DFT results

When InGa2Al3P6 [Cm] is calculated with PET-MAD-S 1.6 (machine-learned potential), the V/N is 21.3 Å^3/atom. When a (1 0 0)-oriented surface of PdNiGe [P4/nmm, No. 129] (3.6 Å thick film) is calculated with RPBE (remark: doubtful: it includes the strain energy of another functional's geometry), the specific surface energy is 1.32 J m⁻².